DFT results

FeGaGe (space group Fddd) / r2SCAN+DMFT at 600 K with a fixed double counting, paramagnetic, with an assumed rate for phonons / dc resistivity ρ at T = 600 K (DMFT) 100 micro-ohm cm
Nd2Fe12P7 (space group P-6) / r2SCAN+DMFT at 600 K with a fixed double counting, paramagnetic, with an assumed rate for phonons / dc resistivity ρ at T = 600 K (DMFT) 257 micro-ohm cm
MnGa3 (space group P4_2/mnm) / r2SCAN+DMFT at 600 K with a fixed double counting, paramagnetic, with an assumed rate for phonons / dc resistivity ρ at T = 600 K (DMFT) 340 micro-ohm cm
Fe3B4 (space group Immm) / r2SCAN+DMFT at 600 K with a fixed double counting, paramagnetic, with an assumed rate for phonons / dc resistivity ρ at T = 600 K (DMFT) 91 micro-ohm cm
DyCo4B (space group P6/mmm) / r2SCAN+DMFT at 600 K with a fixed double counting, paramagnetic, with an assumed rate for phonons / dc resistivity ρ at T = 600 K (DMFT) 81 micro-ohm cm
Mn3Ni5 (space group Cmmm) / r2SCAN+DMFT at 600 K with a fixed double counting, paramagnetic, with an assumed rate for phonons / dc resistivity ρ at T = 600 K (DMFT) 111 micro-ohm cm / thermopower at 600 K from DMFT 20.2 μV K⁻¹
Mn5Fe5Ga2 (space group C2/m) / r2SCAN+DMFT at 600 K with a fixed double counting, paramagnetic, with an assumed rate for phonons / dc resistivity ρ at T = 600 K (DMFT) 123 micro-ohm cm / thermopower at 600 K from DMFT -2 μV K⁻¹
CaMn4Al8 (space group I4/mmm) / r2SCAN+DMFT at 600 K with a fixed double counting, paramagnetic, with an assumed rate for phonons / dc resistivity ρ at T = 600 K (DMFT) 115 micro-ohm cm